HSE06 + spin-orbit coupling predicts that holes in GaV3O9 (C2/c, #15) (remark: The holes are so heavy that they may hop rather than move in bands, which the calculation assumes) has a S at carrier concentration 1e+18 cm⁻³ and T = 600 K of 794 μV K⁻¹, a S at carrier concentration 1e+19 cm⁻³ and T = 600 K of 596 μV K⁻¹, a S at carrier concentration 1e+20 cm⁻³ and T = 600 K of 397 μV K⁻¹ and a S at carrier concentration 1e+21 cm⁻³ and T = 600 K of 197 μV K⁻¹.

HSE06 predicts that electrons in rhombohedral neodymium oxyfluoride (R-3m, #166) has a S at carrier concentration 1e+18 cm⁻³ and T = 600 K of -706 μV K⁻¹, a S at carrier concentration 1e+19 cm⁻³ and T = 600 K of -507 μV K⁻¹, a S at carrier concentration 1e+20 cm⁻³ and T = 600 K of -309 μV K⁻¹ and a S at carrier concentration 1e+21 cm⁻³ and T = 600 K of -115 μV K⁻¹.

HSE06 + spin-orbit coupling gives holes in TiRuSi (Pnma, #62) a S at carrier concentration 1e+18 cm⁻³ and T = 600 K of 3 μV K⁻¹, a S at carrier concentration 1e+19 cm⁻³ and T = 600 K of 5 μV K⁻¹, a S at carrier concentration 1e+20 cm⁻³ and T = 600 K of 22 μV K⁻¹ and a S at carrier concentration 1e+21 cm⁻³ and T = 600 K of 44 μV K⁻¹.

r2SCAN + spin-orbit coupling gives electrons in BaSr3Zr4O12 (Pm) a S at carrier concentration 1e+18 cm⁻³ and T = 600 K of -638 μV K⁻¹, a S at carrier concentration 1e+19 cm⁻³ and T = 600 K of -441 μV K⁻¹, a S at carrier concentration 1e+20 cm⁻³ and T = 600 K of -257 μV K⁻¹ and a S at carrier concentration 1e+21 cm⁻³ and T = 600 K of -112 μV K⁻¹.

HSE06 + spin-orbit coupling gives electrons in insoluble anhydrite (calcium sulphate) a S at carrier concentration 1e+18 cm⁻³ and T = 600 K of -497 μV K⁻¹, a S at carrier concentration 1e+19 cm⁻³ and T = 600 K of -302 μV K⁻¹ and a S at carrier concentration 1e+20 cm⁻³ and T = 600 K of -127 μV K⁻¹.

r2SCAN + spin-orbit coupling gives electrons in silver hexafluorophosphate (AgPF6) (Fm-3m, #225) a S at carrier concentration 1e+18 cm⁻³ and T = 600 K of -527 μV K⁻¹, a S at carrier concentration 1e+19 cm⁻³ and T = 600 K of -330 μV K⁻¹ and a S at carrier concentration 1e+20 cm⁻³ and T = 600 K of -149 μV K⁻¹.

r2SCAN + spin-orbit coupling predicts that electrons in Cd2SnGeAs4 (I-4, #82) (remark: The undoped crystal's own electrons and holes change the coefficient by 10 μV/K or more up to 10¹⁸ per cm³ at 600 K and up to 10¹⁸ at 900 K, and the second set's often at heavier doping and lower temperature too. Those values hang on the gap, and on giving electrons and holes the same relaxation time. r2SCAN usually makes a gap too narrow. HSE06 gives these bands a gap of 0.39 eV) has a S at carrier concentration 1e+18 cm⁻³ and T = 600 K of -90 μV K⁻¹ and a S at carrier concentration 1e+19 cm⁻³ and T = 600 K of -68 μV K⁻¹.

r2SCAN + spin-orbit coupling predicts that electrons in scheelite-type potassium periodate has a S at carrier concentration 1e+18 cm⁻³ and T = 600 K of -546 μV K⁻¹, a S at carrier concentration 1e+19 cm⁻³ and T = 600 K of -349 μV K⁻¹, a S at carrier concentration 1e+20 cm⁻³ and T = 600 K of -166 μV K⁻¹ and a S at carrier concentration 1e+21 cm⁻³ and T = 600 K of -49 μV K⁻¹.

HSE06 + spin-orbit coupling predicts that electrons in Ag2Hf(PO4)2 (P-3) has a S at carrier concentration 1e+18 cm⁻³ and T = 600 K of -516 μV K⁻¹, a S at carrier concentration 1e+19 cm⁻³ and T = 600 K of -320 μV K⁻¹ and a S at carrier concentration 1e+20 cm⁻³ and T = 600 K of -142 μV K⁻¹.

r2SCAN + spin-orbit coupling gives holes in Rh2WO6 (P42/mnm) (remark: The undoped crystal's own electrons and holes change the coefficient by 10 μV/K or more up to 10²⁰ per cm³ at 300 K, up to 10²¹ at 600 K and up to 10²¹ at 900 K, and the second set's often at heavier doping and lower temperature too. Those values, of which some even have their sign reversed, hang on the gap, and on giving electrons and holes the same relaxation time. r2SCAN usually makes a gap too narrow. HSE06 gives these bands a gap of 1.21 eV) a S at carrier concentration 1e+18 cm⁻³ and T = 600 K of -38 μV K⁻¹, a S at carrier concentration 1e+19 cm⁻³ and T = 600 K of -33 μV K⁻¹, a S at carrier concentration 1e+20 cm⁻³ and T = 600 K of 18 μV K⁻¹ and a S at carrier concentration 1e+21 cm⁻³ and T = 600 K of 168 μV K⁻¹.

HSE06 + spin-orbit coupling predicts that electrons in Na2Pd(SeO4)2 (P-1, #2) (remark: The electrons are so heavy that they may hop rather than move in bands, which the calculation assumes) has a S at carrier concentration 1e+18 cm⁻³ and T = 600 K of -782 μV K⁻¹, a S at carrier concentration 1e+19 cm⁻³ and T = 600 K of -584 μV K⁻¹, a S at carrier concentration 1e+20 cm⁻³ and T = 600 K of -385 μV K⁻¹ and a S at carrier concentration 1e+21 cm⁻³ and T = 600 K of -185 μV K⁻¹.

HSE06 + spin-orbit coupling gives holes in Ba3YB9O18 (P6_3/m, #176) (remark: The holes are so heavy that they may hop rather than move in bands, which the calculation assumes) a S at carrier concentration 1e+18 cm⁻³ and T = 600 K of 754 μV K⁻¹, a S at carrier concentration 1e+19 cm⁻³ and T = 600 K of 556 μV K⁻¹, a S at carrier concentration 1e+20 cm⁻³ and T = 600 K of 357 μV K⁻¹ and a S at carrier concentration 1e+21 cm⁻³ and T = 600 K of 156 μV K⁻¹.